At the r²SCAN level, Al4 La1 Pd1 in Pmma shows a states at the Fermi level of 0.45 per eV per atom.
According to r²SCAN, Mo1 Nb5 Ta4 in P4/mmm has a states at the Fermi level of 1.22 per eV per atom.
At the r²SCAN level, ZrAs in R3m shows a states at the Fermi level of 0.24 per eV per atom.
According to r²SCAN, Cr5 Fe2 Mn1 Nb4 in Amm2 has a states at the Fermi level of 0.87 per eV per atom.
At the r²SCAN level, Au1 Ni1 Pt6 in P4/mmm shows a states at the Fermi level of 0.94 per eV per atom.
At the r²SCAN level, Al1 In2 Ir2 Ni1 Ti3 in Amm2 shows a states at the Fermi level of 0.20 per eV per atom.
At the r2SCAN+rVV10 level, I5 Si1 Y4 in C2/m shows a states at the Fermi level of 0.34 per eV per atom.
At the r²SCAN level, La5Cu3 in P4/mmm shows a states at the Fermi level of 0.94 per eV per atom.